* CaPb4Se5 in I4/m: PET-OMat-S (machine-learned potential) Voigt–Reuss–Hill shear modulus 24.97 GPa, isotropic Young's modulus in the Voigt–Reuss–Hill (VRH) scheme 63.50 GPa, C11 98.93 GPa, C12 26.08 GPa, C13 13.70 GPa, C33 112.0 GPa
* Ge2OF2 in P42/nmc: SevenNet-l3i5 (machine-learned potential) (remark: doubtful: it relaxed to a cell whose proportions differ from the given one's by over 8%) Voigt–Reuss–Hill shear modulus 9.37 GPa, isotropic Young's modulus in the Voigt–Reuss–Hill (VRH) scheme 23.87 GPa, C11 47.61 GPa, C12 11.52 GPa, C13 5.68 GPa, C33 25.84 GPa
* RuNi3Ti3Al in R3m: SevenNet-0 (machine-learned potential) Voigt–Reuss–Hill shear modulus 29.99 GPa, isotropic Young's modulus in the Voigt–Reuss–Hill (VRH) scheme 84.35 GPa, C11 228.2 GPa, C12 152.9 GPa, C13 96.46 GPa, C33 212.1 GPa
* NiAu2Sn4 in C2/m: MACE-MPA-0 (machine-learned potential) Voigt–Reuss–Hill shear modulus 20.60 GPa, isotropic Young's modulus in the Voigt–Reuss–Hill (VRH) scheme 56.10 GPa, ν_H 0.362, longitudinal wave velocity of the polycrystalline aggregate 3.125 km/s, polycrystalline shear wave velocity 1.455 km/s, elastic-constant Debye temperature T_D 172.5 K
* CoRh6Ni in I4/mmm: PET-OMat-S (machine-learned potential) Voigt–Reuss–Hill shear modulus 119.7 GPa, isotropic Young's modulus in the Voigt–Reuss–Hill (VRH) scheme 302.9 GPa, largest normal-mode wavenumber at the simulation cell's Brillouin-zone center 238.1 cm^-1, ν_H 0.266, longitudinal wave velocity of the polycrystalline aggregate 5.732 km/s, polycrystalline shear wave velocity 3.238 km/s
* Cu2NiSiSe4 in Pmn21: MACE-MPA-0 (machine-learned potential) Voigt–Reuss–Hill shear modulus 21.51 GPa, isotropic Young's modulus in the Voigt–Reuss–Hill (VRH) scheme 58.08 GPa, ν_H 0.350, longitudinal wave velocity of the polycrystalline aggregate 4.191 km/s, polycrystalline shear wave velocity 2.013 km/s, elastic-constant Debye temperature T_D 245.3 K
* SiAs in R3m, on the lattice of SiP: rVV10 Voigt–Reuss–Hill shear modulus 33.88 GPa, isotropic Young's modulus in the Voigt–Reuss–Hill (VRH) scheme 86.73 GPa, C11 183.0 GPa, C12 52.06 GPa, C13 28.10 GPa
* LiCaH3 in Pm-3m: SCAN Voigt–Reuss–Hill shear modulus 56.18 GPa, isotropic Young's modulus in the Voigt–Reuss–Hill (VRH) scheme 123.2 GPa, C11 137.0 GPa, C12 7.85 GPa, C44 51.18 GPa
* Mg2ScBiO6 in R3: r2SCAN Voigt–Reuss–Hill shear modulus 85.90 GPa, isotropic Young's modulus in the Voigt–Reuss–Hill (VRH) scheme 217.2 GPa, C11 278.1 GPa, C12 111.9 GPa, C13 91.31 GPa
* Cs2LiBiCl6 in Fm-3m: vdW-DF-cx Voigt–Reuss–Hill shear modulus 13.58 GPa, isotropic Young's modulus in the Voigt–Reuss–Hill (VRH) scheme 34.10 GPa, C11 43.97 GPa, C12 12.83 GPa, C44 12.40 GPa
* Co8NiIr in P3m1: PET-OMat-S (machine-learned potential) Voigt–Reuss–Hill shear modulus 100.8 GPa, isotropic Young's modulus in the Voigt–Reuss–Hill (VRH) scheme 254.8 GPa, C11 335.5 GPa, C12 122.9 GPa, C13 89.54 GPa, C33 341.5 GPa
* AlB6As7 in R3: PET-OMat-S (machine-learned potential) Voigt–Reuss–Hill shear modulus 93.47 GPa, isotropic Young's modulus in the Voigt–Reuss–Hill (VRH) scheme 220.3 GPa, C11 246.9 GPa, C12 49.60 GPa, C13 43.33 GPa, C33 262.0 GPa
* ZnGa2SnN4 in Pm: PET-OMAD-S (machine-learned potential) Voigt–Reuss–Hill shear modulus 79.45 GPa, isotropic Young's modulus in the Voigt–Reuss–Hill (VRH) scheme 204.0 GPa, ν_H 0.284, longitudinal wave velocity of the polycrystalline aggregate 6.435 km/s, polycrystalline shear wave velocity 3.536 km/s, elastic-constant Debye temperature T_D 507.0 K
* ZrIr2Si in Cmcm: PET-OMat-S (machine-learned potential) Voigt–Reuss–Hill shear modulus 94.07 GPa, isotropic Young's modulus in the Voigt–Reuss–Hill (VRH) scheme 247.4 GPa, ν_H 0.315, longitudinal wave velocity of the polycrystalline aggregate 5.121 km/s, polycrystalline shear wave velocity 2.661 km/s, elastic-constant Debye temperature T_D 353.8 K
* AlGaTa2O8 in Cm: MACE-MPA-0 (machine-learned potential) Voigt–Reuss–Hill shear modulus 68.61 GPa, isotropic Young's modulus in the Voigt–Reuss–Hill (VRH) scheme 181.1 GPa, ν_H 0.320, longitudinal wave velocity of the polycrystalline aggregate 6.330 km/s, polycrystalline shear wave velocity 3.257 km/s, elastic-constant Debye temperature T_D 467.2 K
* PtPd6Au in P4/mmm: PET-OMat-S (machine-learned potential) Voigt–Reuss–Hill shear modulus 35.94 GPa, isotropic Young's modulus in the Voigt–Reuss–Hill (VRH) scheme 100.7 GPa, C11 188.7 GPa, C12 160.8 GPa, C13 156.9 GPa, C33 191.4 GPa